Calculated properties

DFT-PBEsol predicts that the point defect Ni_Fe (next to 4 Al and 8 Fe) in ordered Fe3Ga0.5Al0.5 in No. 123 (4.17% Ni) has a DOS within ~0.4 eV of EF of 0.729 states/eV per atom, a spin polarization ratio near the Fermi energy of -21.21 %, a total spin moment per cell of 52.42 μB and a largest local spin magnetic moment μ_spin of 2.354 μB.
DFT-PBEsol gives the neutral point defect V_Pb in PbTi2O5 in No. 59 (32-atom cell, from the pure elements) an E_form of 4.00 eV.
r²SCAN+SOC predicts that Cu2PdGeSe4 in No. 121 has a DOS within ~0.4 eV of EF of 0.559 states/eV per atom.
r²SCAN+rVV10 gives the neutral point defect Ge_Co in PdPtCo2Ge2 in No. 99 (24-atom cell, from the pure elements) an E_form of 0.54 eV.
mBEEF predicts that the point defect Mn_Bi in trirutile-type MgBi2O6 (1 in 8) has a total spin moment per cell of 2.015 μB and a largest local spin magnetic moment μ_spin of 2.807 μB.
DFT-r2SCAN gives the (100) surface of Ni4Au3 in I4/mmm (5.5 Å film) a DOS within ~0.2 eV of EF of 0.791 states/eV per atom, a spin polarization ratio near the Fermi energy of -59.66 % and a largest local spin magnetic moment μ_spin of 0.904 μB.
DFT-r2SCAN gives HfZr5AlAs2 in No. 38 an enthalpy of formation of -0.80 eV per atom.
HSEsol gives zinc-blende CdSe in F-43m a calculated maximum gap around the Fermi energy of 1.341 eV and a calculated E_LUMO − E_HOMO of 1.341 eV. Measurements on it find a band gap of 1.7 eV (sphalerite, 300 K, direct).
DFT-PBEsol predicts that V6CrOs3Ru2 in No. 71 has an incompressibility of 292 GPa.
DFT-PBEsol predicts that the point defect Hg_Au in AuZnGe in No. 216 (1 in 8) (remark: doubtful) has an energy of substitution of 0.80 eV.
DFT-PBEsol predicts that NbNiSn in F-43m has a DOS within ~0.2 eV of EF of 1.257 states/eV per atom, a ⟨vF⟩ of 2.273 10⁵ m/s, a GH of 69.89 GPa, a Young's modulus (Voigt–Reuss–Hill average) of 182.8 GPa, a C11 of 263.2 GPa and a C12 of 106.5 GPa.
DFT-r2SCAN predicts that Sn3O4 in Pbam has a lattice parameter a of 7.691 Å, a length of lattice vector b of 9.304 Å and a cell length c of 3.235 Å.